{"compound": "amorphous InGaZnO4 generated with a cooling rate of 270 K/ps", "system": "O atom (bonded to 1 In, 1 Ga and 1 Zn; 3.18 Å from the defect) at interstitial H (charge +1; as a hydroxyl; nearest metals Zn at 2.5 Å, Ga at 2.6 Å, In at 2.6 Å, Zn at 2.9 Å and In at 3.1 Å)", "method": "r2SCAN", "remark": "such values missed their lab check; a learned potential made the glass", "C_Q (e²qQ/h) of ¹⁷O [MHz]": 5.20, "EFG asymmetry parameter η": 0.24}
{"compound": "In-Ga-Zn oxide (amorphous, 2:2:1 metal atomic ratio)", "system": "O atom (bonded to 2 Ga and 1 Zn; 2.61 Å from the defect) at interstitial H (charge +1; as a hydroxyl; nearest metals Ga at 2.5 Å, In at 2.7 Å, Ga at 2.8 Å, Zn at 2.8 Å and In at 2.9 Å)", "method": "r2SCAN", "remark": "such values missed their lab check; a learned potential made the glass", "C_Q (e²qQ/h) of ¹⁷O [MHz]": 5.55, "EFG asymmetry parameter η": 0.57}
{"compound": "amorphous In-Ga-Zn oxide (In:Ga:Zn = 2:1:3)", "system": "O atom (bonded to 1 In and 3 Zn; 3.72 Å from the defect) at an O vacancy holding two H (charge +2; as one H on metal and a hydroxyl; the missing O was bonded to 1 In and 2 Zn; nearest metals Zn at 1.9 Å, In at 2.2 Å, Zn at 2.4 Å, In at 3.1 Å and Zn at 3.6 Å)", "method": "HSE06 on r2SCAN geometries", "remark": "such values missed their lab check; a learned potential made the glass", "C_Q (e²qQ/h) of ¹⁷O [MHz]": 4.48}
{"compound": "In-Ga-O in the amorphous phase (In:Ga at. ratio 3:1)", "system": "O atom (bonded to 3 In; to 4 In without the defect; 2.87 Å from the defect) at interstitial H (charge -1; as a hydroxyl; nearest metals Ga at 2.5 Å, In at 2.6 Å, In at 2.9 Å, Ga at 3.0 Å and In at 3.1 Å)", "method": "LAK on r2SCAN geometries", "remark": "such values missed their lab check; a learned potential made the glass; metals trap two of the electrons, and in HSE06 such forms are almost never as stable as charge +1", "C_Q (e²qQ/h) of ¹⁷O [MHz]": 4.36}
{"compound": "In-Ga-Zn oxide (amorphous, 2:1:1 metal atomic ratio)", "system": "O atom (bonded to 3 In; 3.80 Å from the defect) at an O vacancy (charge +2; the missing O was bonded to 3 In and 1 Zn; nearest metals In at 2.2 Å, In at 2.2 Å, In at 2.4 Å, Zn at 2.9 Å and In at 3.6 Å)", "method": "HSE06 on r2SCAN geometries", "remark": "such values missed their lab check; a learned potential made the glass; includes a lasting rearrangement of the glass", "C_Q (e²qQ/h) of ¹⁷O [MHz]": 3.17}
{"compound": "In-Ga-Zn oxide (amorphous, 10:1:1 metal atomic ratio)", "system": "O atom (bonded to 2 In and 2 Zn; 3.34 Å from the defect) at interstitial H (charge -1; as a hydroxyl; nearest metals Zn at 2.5 Å, In at 2.6 Å, In at 2.7 Å, In at 3.4 Å and In at 3.6 Å)", "method": "HSE06 on r2SCAN geometries", "remark": "such values missed their lab check; a learned potential made the glass; it may ionize in a larger cell; metals trap two of the electrons, and in HSE06 such forms are almost never as stable as charge +1; includes a lasting rearrangement of the glass", "C_Q (e²qQ/h) of ¹⁷O [MHz]": 2.19}
{"compound": "a-In2O3", "system": "O atom (bonded to 4 In at 2.06 to 2.40 Å), defect-free, quenched sample 2", "method": "LAK on r2SCAN geometries", "remark": "such values missed their lab check; a learned potential made the glass", "C_Q (e²qQ/h) of ¹⁷O [MHz]": -2.05}
{"compound": "In-Zn-O in the amorphous phase (In:Zn at. ratio 2:1)", "system": "O atom (bonded to 1 In and 3 Zn; 2.82 Å from the defect) at an O vacancy holding one H (charge +1; as H on metal; the missing O was bonded to 2 In and 2 Zn; nearest metals In at 2.1 Å, Zn at 2.2 Å, Zn at 2.6 Å, In at 2.6 Å and Zn at 3.3 Å)", "method": "LAK on r2SCAN geometries", "remark": "such values missed their lab check; a learned potential made the glass", "C_Q (e²qQ/h) of ¹⁷O [MHz]": -2.40}
{"compound": "amorphous In-Ga-Zn oxide (In:Ga:Zn = 3:1:1)", "system": "O atom (bonded to 2 In and 1 Ga; 2.93 Å from the defect) at an O vacancy (charge +2; the missing O was bonded to 2 In and 1 Zn; nearest metals In at 2.6 Å, In at 2.6 Å, Zn at 2.9 Å, Ga at 3.1 Å and In at 3.5 Å)", "method": "HSE06 on r2SCAN geometries", "remark": "such values missed their lab check; a learned potential made the glass; includes a lasting rearrangement of the glass", "C_Q (e²qQ/h) of ¹⁷O [MHz]": 5.02}
{"compound": "amorphous In-Zn oxide (In:Zn = 5:1)", "system": "O atom (bonded to 4 In; 3.49 Å from the defect) at interstitial H (charge -1; as a hydroxyl; nearest metals In at 2.6 Å, In at 2.7 Å, In at 2.8 Å, In at 2.9 Å and In at 2.9 Å)", "method": "r2SCAN", "remark": "such values missed their lab check; a learned potential made the glass; it may ionize in a larger cell; metals trap two of the electrons, and in HSE06 such forms are almost never as stable as charge +1; includes a lasting rearrangement of the glass", "C_Q (e²qQ/h) of ¹⁷O [MHz]": 1.00, "EFG asymmetry parameter η": 0.08}
{"compound": "In-Zn-O in the amorphous phase (In:Zn at. ratio 1:1)", "system": "O atom (bonded to 3 In and 1 Zn at 2.04 to 2.22 Å), defect-free, quenched sample 3", "method": "HSE06 on r2SCAN geometries", "remark": "such values missed their lab check; a learned potential made the glass", "C_Q (e²qQ/h) of ¹⁷O [MHz]": -2.16}
{"compound": "amorphous In-Ga-Zn oxide (In:Ga:Zn = 1:3:2)", "system": "O atom (bonded to 1 In, 1 Ga and 1 Zn; 3.07 Å from the defect) at an O vacancy holding one H (charge +1; as H on metal; the missing O was bonded to 1 In, 1 Ga and 1 Zn; nearest metals Zn at 1.7 Å, Ga at 2.0 Å, In at 2.6 Å, Ga at 3.1 Å and Ga at 3.2 Å)", "method": "LAK on r2SCAN geometries", "remark": "such values missed their lab check; a learned potential made the glass", "C_Q (e²qQ/h) of ¹⁷O [MHz]": 4.64}
{"compound": "In-Ga-Zn oxide (amorphous, 1:1:2 metal atomic ratio)", "system": "O atom (bonded to 1 In and 3 Zn; 3.73 Å from the defect) at interstitial H (charge +1; as a hydroxyl; nearest metals Zn at 2.3 Å, Zn at 2.5 Å, Ga at 2.5 Å, In at 2.9 Å and Ga at 3.0 Å)", "method": "r2SCAN", "remark": "such values missed their lab check; a learned potential made the glass", "C_Q (e²qQ/h) of ¹⁷O [MHz]": 2.13, "EFG asymmetry parameter η": 0.80}
{"compound": "In-Ga-Zn oxide (amorphous, 2:1:2 metal atomic ratio)", "system": "O atom (bonded to 3 In and 1 Zn; 3.52 Å from the defect) at interstitial H (charge -1; as H on metal; nearest metals In at 1.8 Å, Zn at 1.8 Å, In at 3.0 Å, Zn at 3.1 Å and Zn at 3.2 Å)", "method": "HSE06 on r2SCAN geometries", "remark": "such values missed their lab check; a learned potential made the glass; usually not the lowest form at this charge", "C_Q (e²qQ/h) of ¹⁷O [MHz]": 3.95}